r²SCAN + T-matrix run on 3C-SiC, Li replacing Si (Li_Si), q = -1, 2 unpaired spins (remark: not checked against measurements; the defect's scattering is probably a little low; a charged defect's resonance can depend on the cell's size; leaves out scattering by the defect's spin or reorientation; rough, as its electronic state depends on the k-points) finished: lowest resonant phonon-scattering frequency, sharp or broad, from the scattering phase shifts = 13 THz
PBEsol (partly with r²SCAN force constants) + T-matrix run on InAs, Mg interstitial (Mg_i), charge state +2 (remark: not checked against measurements; the defect's scattering is probably a little low; a charged defect's resonance can depend on the cell's size; the host's gap nearly or wholly closes in this functional) finished: lowest resonant phonon-scattering frequency, sharp or broad, from the scattering phase shifts = 2.2 THz
PBEsol (partly with r²SCAN force constants) + T-matrix run on c-BN, W replacing B (W_B), q = +1, 2 unpaired spins (remark: not checked against measurements; the defect's scattering is probably a little low; a charged defect's resonance can depend on the cell's size; leaves out scattering by the defect's spin or reorientation; from a small supercell, whose images affect the defect strongly) finished: lowest resonant phonon-scattering frequency, sharp or broad, from the scattering phase shifts = 3.2 THz
HSE06 (partly with r²SCAN force constants) + T-matrix run on AlN, O interstitial (O_i), uncharged (remark: not checked against measurements) finished: lowest resonant phonon-scattering frequency, sharp or broad, from the scattering phase shifts = 5.0 THz
r²SCAN + T-matrix run on zinc-blende InP (space group F-43m), W on In's site, neutral, 1 unpaired electron (remark: not checked against measurements; leaves out scattering by the defect's spin or reorientation; sensitive to a small gap between the defect's levels) finished: lowest resonant phonon-scattering frequency, sharp or broad, from the scattering phase shifts = 2.9 THz
r²SCAN + T-matrix run on β-Si3N4 (space group P63/m), In replacing Si (In_Si), charge state -3, In relaxed off-center, resembling an interstitial–vacancy pair (remark: not checked against measurements; the defect's scattering is probably a little low; a charged defect's resonance can depend on the cell's size; this method makes the pure crystal's conductivity far too high) finished: lowest resonant phonon-scattering frequency, sharp or broad, from the scattering phase shifts = 2.7 THz